crystal  symmetry  case  method  result
BaSrHf2O6  Fm-3m  -  HSE06@PBE  calculated energy band gap 5.47 eV
InTe  -  sheet, two layers, parallel, Te over Te  DFT (LDA)  calculated energy band gap 1.23 eV
MnS₂  -  2D slab, two layers, parallel, S over Mn  PBE+D3(BJ)  total magnetic moment per atom 0.96 μ_B/atom
Ta₂Nb₂C₂TeS  Pmm2  1 + 1 superlattice  DFT-PBE  atomic volume 15.0 Å3/atom
AlBN₂  P3m1  -  GW (G0W0@PBE)  calculated energy band gap 5.57 eV
TiNbCo₂Pt₂Al₂  Pmmm  2 + 2 superlattice  MACE-MPA-0 (machine-learned potential)  ΔE_f -0.58 eV/atom
Co₂PdPtNi₂  P3m1  1 + 1 superlattice  PW91  DOS near E_F (about ±0.4 eV) 1.165 states/eV per atom; degree of spin polarisation around E_F -67.74 %; highest spin moment of any atom 1.825 Bohr magnetons
In₂Ga₂P₂SbAs  Pmm2  1 + 1 superlattice  MACE-MPA-0 (machine-learned potential)  B_0 58 GPa